surface reaction TiI4(ad) → TiI3(ad) + I(ad) on the Si termination of C54-TiSi2(111) in the presence of 10.3 preadsorbed Cl atoms per nm², cell cross-section 1.36 nm^2 / harmonic transition-state theory on RPBE//rev-vdW-DF2 (remark: the layer has a lower arrangement that the search missed; the surface itself rearranges; counts from the reactant's rearranged layer; the top may be too high, as its layer is in a higher form than the reactant's; may include a further rebuilding of the surface; may be too fast, as any rise to the separated fragments isn't counted) / log10 of the reactive sticking coefficient at 300 °C, neglecting site blocking by the layer: -24.3
tantalum disilicide (P6<sub>2</sub>22) / DFT (PBEsol) (remark: not checked against measurements) / Schottky defect formation energy per formula unit, non-interacting defects: 6.29 eV / antisite pair formation energy (non-interacting defects): 6.44 eV / E<sub>f</sub>(V_Ta + Ta_i) at infinite separation: 8.94 eV / E<sub>f</sub>(V_Si + Si_i) at infinite separation: 6.32 eV